Calculations on an In atom (bonded to 5 O; 2.12 Å from the defect) at an O vacancy holding one H (charge +1; as H on metal; the missing O was bonded to 2 In and 2 Zn; nearest metals Zn at 1.8 Å, Zn at 2.0 Å, In at 2.1 Å, In at 3.0 Å and In at 3.7 Å) in non-crystalline In-Zn oxide of metal composition In:Zn = 2:1 with r²SCAN (remark: not checked against measurements; a learned potential made the glass; includes a lasting rearrangement of the glass; without the cell's charged background, about 0.2 eV higher per unit of positive charge; with the core hole its sign may differ) yield an initial-state In 1s binding-energy shift (relative to its element's mean in the defect-free film) of 0.70 eV and an initial-state In 1s binding-energy shift (relative to the same atom without the defect) of 0.47 eV.